Simulation summary

Compound & Symmetry & System & Theory & Specific surface energy [J/m^2] \\
\hline
Co2CsP2 & I4/mmm & (100)-oriented surface, 3.6 Å thick film & GGA-PBEsol & 1.20 \\